- W₂Ru₃Ir₃ intermetallic [P6̄m2, No. 187]: PBEsol+DMFT maximum PM-phase persistent d-shell moment 0.059 μB, maximum instantaneous local moment of a d shell 1.530 μB, mass enhancement factor 1.079
- Heusler Co₂FeSn [Fm3̄m, No. 225]: PBEsol+DMFT maximum PM-phase persistent d-shell moment 2.641 μB, maximum instantaneous local moment of a d shell 2.809 μB